Calculated properties

SiHCl3 adsorbed on Ru/Si-terminated CsCl-type RuSi(110) precovered with 7.2 Cl per nm², 0.97 nm² cell / rev-vdW-DF2 / longest Cl-Si bond length within the adsorbate 2.05 Å / Si-H bond length within the adsorbate 1.48 Å